With DFT-HSE06, we obtain for the (100) surface of WSi2C3 in I-4m2 (9.3 Å film) a calculated band gap of 0.00 eV.